DFT results

We ran rev-vdW-DF2 on N(CH3)2* on Si-terminated NbSi2(10-12) precovered with 13.7 Si*/nm² (slab cell with a surface area of 1.53 nm²) (remark: the surface itself rearranges; the layer rearranges into a higher form than its reference, and a lower one may exist; the layer has a lower arrangement that the search missed) and found that its d(N_ads–Si_surf), shortest is 1.74 angstrom, its longest carbon-hydrogen bond length in the adsorbate is 1.11 angstrom and its C-N bond length of the adsorbed species is 1.46 angstrom.